First-principles data

Ni on a lattice site (Ni_{C}) in C [Fd-3m] (charge 0, spin 1, about C3v symmetry, nucleus: C with 3 C at 1.49 to 1.52 Å and 1 Ni at 1.76 Å, 1.76 Å from the atom with the most spin, mean of 3 alike) was studied in r2SCAN on HSE06 geometries, where its site spin magnetisation (Voronoi-cell integration) equals 0.265 electrons.

An O atom (bonded to 2 In and 1 Ga; 2.88 Å from the defect) at an O vacancy holding one H (charge +1; as H on metal; the missing O was bonded to 3 In; nearest metals In at 2.0 Å, In at 2.1 Å, In at 2.3 Å, Zn at 2.8 Å and Ga at 3.3 Å) in amorphous In-Ga-Zn oxide (In:Ga:Zn = 3:1:1) was studied in LAK on r2SCAN geometries (remark: such values missed their lab check; a learned potential made the glass; includes a lasting rearrangement of the glass), where its C_Q(¹⁷O) equals 3.55 MHz.

The band of the Si-H stretch of SiH bonded to three Mo (one mode per cell) at the reacting site before the step SiH3* → SiH2* + H* (earlier: SiH4 dissociates at its bond to H) on Mo(110) (clean) (cell area 1.1 nm²) was studied in r2SCAN+rVV10 (remark: not checked against measurements), where its surface-normal component of the infrared intensity per cell equals 35 km/mol.

Within r2SCAN, Os diffusion by exchange with a vacancy in VN [P-6m2] (on the N sublattice, in a pair with one N vacancy) (remark: not checked against measurements; the host rearranges differently round the pair and the lone vacancy) is found to have an E_b(solute–vacancy), with E_b > 0 for attraction of 1.96 eV.

BaTiO3 (perovskite, 8 f.u. cell, 4 La in place of Ba, 4 Al in place of Ti) (Cc structure, single quasi-random supercell, no applied stress, pseudo-cubic axes a, b, c from shortest to longest) was studied in LDA (remark: the same calculation in r2SCAN+rVV10 missed its lab check), where its frequency of the a-polarised soft phonon equals 161 1/cm, its soft-mode wavenumber along b equals 161 1/cm, its ω_soft (E ∥ c) equals 49 1/cm, its relative weight of the soft mode in the phonon part of the permittivity (E ∥ a) equals 0.16, its soft-mode fraction of the ionic dielectric constant along b equals 0.16 and its relative weight of the soft mode in the phonon part of the permittivity (E ∥ c) equals 0.26.

Within PBEsol ΔSCF on r2SCAN+rVV10 geometries, a surface Zn atom (bonded to 3 O, and to C of the adsorbate; 1.1 Å below the adsorbate-free surface's top heavy atom; one of 2 alike) beside adsorbed InCp (with a ligand detached from its metal) on bare amorphous InGaZnO4 substrate (adsorbed at a surface density of 0.86 × 10¹⁴ per cm²) (remark: its lab check passed, but had no case like this; one small patch, and a learned potential made the glass; partly dissociated, with a bond stretched by over 18%) is found to have a ΔBE(Zn 2p3/2) vs. the substrate peak of 0.18 eV.

Within LDA, Hf0.75Zr0.25O2 (Pca2₁) doped with Ti at 3.12% of the cation sublattice (fully relaxed, single Hf23Zr8TiO64 SQS) (remark: not checked against measurements) is found to have an a-axis length of 5.184 Å, a lattice constant b of 4.977 Å and a c-axis lattice parameter of 4.998 Å.

An O atom (bonded to 2 Ga and 1 Zn; to 3 Ga and 1 Zn without the defect; 2.90 Å from the defect) at an O vacancy (charge +2; the missing O was bonded to 3 Ga; nearest metals Ga at 2.7 Å, Ga at 2.7 Å, Ga at 3.3 Å, Zn at 3.3 Å and Ga at 3.3 Å) in non-crystalline Ga-Zn oxide of metal composition Ga:Zn = 2:1 was studied in HSE06 on r2SCAN geometries (remark: such values missed their lab check; a learned potential made the glass), where its C_Q(¹⁷O) equals -4.35 MHz.